According to optB88-vdW, an ordered SnS₀.₅Te₀.₅(010) slab (space group No. 8) (8.5 Å slab) has an ionization potential of 4.75 eV.
According to PBE0@PBE, a PbCdSSe(112̄0) slab (space group No. 160) (8.5 Å slab) has an electron affinity of 3.05 eV.
At the PBE level, a 3R-CuInO₂(112̄0) slab (6.7 Å slab) shows an electron affinity of 4.48 eV.
At the PBEsol level, YTi3O6 (space group R3) shows a calculated band gap of 0.00 eV.
At the PBE+D3(BJ) level, a sheet of MoReS4 (space group C2/m) (1 layer) shows a cleavage energy of 0.59 J/m².
At the HSEsol level, a neutral Sb antisite on the Se site (Sb_Se) (next to 1 Bi and 5 Sb) in a sheet of BiSb₃Se₂Te₄ (20-atom supercell) shows a work function of 5.09 eV.
At the PET-OMat-S (machine-learned potential) level, TiVMnCo (space group No. 99) shows a volume of 12.5 Å³ per atom.
According to PBE, a Th2S3-type Ti₂O₃(100) slab (space group No. 62) (3.9 Å slab) has an ionization potential of 4.53 eV.
At the HSE06 level, Cd₄ZnHg₃Se₈ (space group No. 8) (remark: doubtful: it includes the strain energy of another functional's geometry) shows an energy of mixing from CdHgSe2 and CdZnSe2 in the Pmn21 structure of 3.001 meV/atom.
At the PBEsol level, Se replacing Cl (Se_Cl) (next to 4 Br, 4 Cl and 3 La) in ordered LaCl₁.₅Br₁.₅ (space group No. 6) (8.33% Se-doped) shows a lattice constant a of 7.499 Å, a lattice constant b of 4.389 Å, a lattice constant c of 7.775 Å, a mean distance from the doped site to its 11 nearest neighbours of 3.335 Å and a change in volume per atom of 0.891 %.
According to PW91, Zn4TeSSe2 (space group Pm) has a mean electron effective mass of 0.11 electron masses.
At the r2SCAN level, TaNb₅N₆ (space group No. 25) (remark: doubtful: it includes the strain energy of another functional's geometry) shows a formation energy of -1.34 eV per atom.
According to r2SCAN+rVV10, Al replacing Pb (Al_Pb) in Pb₂HfTiO₆ (space group No. 99) (substituted fraction x = 1/8) (remark: doubtful: the moment doesn't fit the electron count, so bands are partly filled on this k-mesh) has a net spin moment of the cell of 0.704 μB and a largest spin moment on one atom of 0.134 μB.
At the MACE-MPA-0 (machine-learned potential) level, the (100) surface of GeSiO4 (space group Cmmm) (12.3 Å film) shows a surface energy of 1.09 J/m².
According to AM05, a MnNiTe₂(112̄0) slab (space group No. 166) (3.8 Å slab) (remark: doubtful) has a work function of 4.43 eV.
According to MACE-MPA-0 (machine-learned potential), the (100) surface of SnGeO4 (space group Pmn21) (4.6 Å film) has a surface energy of 1.46 J/m².
According to PBE+D3(BJ), an AgInSTe(112̄0) slab (space group No. 160) (5.9 Å slab) has a work function of 4.69 eV.
According to PBEsol, a neutral Si vacancy (V_Si) (site 4 of 5) in ordered Si₀.₅Ge₀.₅ (space group No. 1) (Si-rich limit, 30-atom supercell) has a formation energy of 2.68 eV.
At the r2SCAN level, TaWO₄ (space group No. 65) shows a density of states within about 0.4 eV of the Fermi level of 0.402 states/eV per atom.
According to PBE, a Nb₃B₂(100) slab (space group No. 127) (9.3 Å slab) has a surface energy of 3.12 J/m².
At the CHGNet 0.3.0 (machine-learned potential) level, ScBi₂FeO₆ (space group No. 146) (remark: not the ground state) shows a shear modulus (Hill average) of 38.47 GPa, a Young's modulus (Hill average) of 100.3 GPa, an elastic constant C11 of 160.3 GPa, an elastic constant C12 of 84.77 GPa, an elastic constant C13 of 50.99 GPa and an elastic constant C33 of 104.9 GPa.
According to PBEsol, NaBi₄O₆I (space group No. 191) has a lattice constant a of 6.014 Å, a lattice constant c of 9.521 Å, a density of 6.023 g/cm³, a mean distance to the nearest neighbour of 2.349 Å and a mean distance from Na to its 12 nearest neighbours of 3.418 Å.
At the PBE level, B₂SbAs (space group No. 115) (remark: doubtful) shows a mean electronic relative permittivity of 10.94 and a long-wavelength refractive index (mean over directions) of 3.308.
At the PBE level, a LiAg(001) slab (space group No. 141) (6.0 Å slab) shows a mean distance to the nearest neighbour of 2.764 Å, a distance between the film's outermost nuclei of 4.578 Å and a shortest distance between two atoms of 2.709 Å.